Calculated properties

* ZrTi2N3(10-10) surface (P-3m1, no. 164), 5.3 Å film: PW91 (remark: doubtful: it includes the strain energy of another functional's geometry) E_surf 2.82 J/m²
* TiMoSi (Ima2, no. 46), Ta atom occupying a Mo lattice site, 12.5% Ta: GGA-PBE density of electronic states g(E) within roughly 0.4 eV on either side of the Fermi level 0.764 states/eV per atom